Simulation summary

When InGa4AlSb6 [P3m1] is calculated with PBEsol, the K0 is 50 GPa.
We ran PBEsol on ordered InP0.5Sb0.5 [C2/m] and found that its K0 is 66 GPa.
We ran PBEsol on AcAgOS [P4/nmm] and found that its K0 is 80 GPa.
When AgGe2SiP4 [Fmm2] is calculated with PBEsol, the K0 is 75 GPa.
We ran PBEsol on LaScAs [P4/nmm] and found that its K0 is 71 GPa.
We ran PET-MAD-S 1.6 (machine-learned potential) on ZnCd2MgTe4 [I-4] and found that its K0 is 40 GPa.
When Zr3VCN [Imm2] is calculated with MACE-MPA-0 (machine-learned potential), the K0 is 149 GPa.
When Cu2NaK3As2 [Pm] is calculated with PET-OMat-S (machine-learned potential), the K0 is 20 GPa.
We ran PET-OMAD-S (machine-learned potential) on ZrLa2N3 [P-3m1] and found that its K0 is 149 GPa.
We ran PET-OMat-S (machine-learned potential) on PtW [Pmma] and found that its K0 is 283 GPa.
When KC2O2 [C2/m] is calculated with PBEsol, the K0 is 16 GPa.
We ran PET-MAD-S 1.6 (machine-learned potential) on TiHfP [P-62m] and found that its K0 is 141 GPa.
We ran MACE-MPA-0+D3(BJ) (machine-learned potential) on BiAgBaSeS2 [Pm] and found that its K0 is 43 GPa.
When Cd2GeTe4 [I-4] is calculated with PET-MAD-S 1.6 (machine-learned potential), the K0 is 28 GPa.
We ran MACE-MPA-0 (machine-learned potential) on ScTaAg8 [P4/m] and found that its K0 is 101 GPa.
When Mg2CaSb2 [P-3m1] (external pressure of 8 GPa) is calculated with PET-OMAD-S (machine-learned potential), the K0 is 73 GPa.
We ran PET-MAD-S 1.6 (machine-learned potential) on SnRaNa2Se4 [I-42m] and found that its K0 is 26 GPa.
We ran HSE06 on KRb3Br4F4 [Amm2] and found that its K0 is 19 GPa.
When TiCoCu [Cmcm] is calculated with PBEsol, the K0 is 184 GPa.
When Zr3ScO [Pm-3m] is calculated with HSE06, the K0 is 122 GPa.
When Zn2Nb3 [I4/mmm] is calculated with HSE06, the K0 is 127 GPa.
We ran PBEsol on MgCd5S4Se2 [P-3m1] and found that its K0 is 78 GPa.
When TaAu3Te4 [P-43m] is calculated with PET-OMat-S (machine-learned potential), the K0 is 21 GPa.
When In4PBi2Sb [P-4m2] is calculated with PBEsol, the K0 is 43 GPa.
We ran PET-MAD-S 1.6 (machine-learned potential) on BiYNa2Te3Se [Pm] and found that its K0 is 30 GPa.
We ran AM05 on La3YO [Pm-3m] and found that its K0 is 56 GPa.
We ran PET-OMAD-S (machine-learned potential) on Cu3SbS4 [P-43m] and found that its K0 is 77 GPa.
We ran HSE06 on Pt4YMg [F-43m] and found that its K0 is 176 GPa.
When Sn2CdMgP4 [I-4] is calculated with PBEsol, the K0 is 63 GPa.
We ran PET-OMAD-S (machine-learned potential) on RbTe [Pbam] and found that its K0 is 15 GPa.
When Rh2Mo5Ta [P-4m2] is calculated with MACE-MPA-0 (machine-learned potential), the K0 is 264 GPa.
When Mn2InGa2 [Cmmm] is calculated with r2SCAN (remark: not the ground state; doubtful), the K0 is 67 GPa.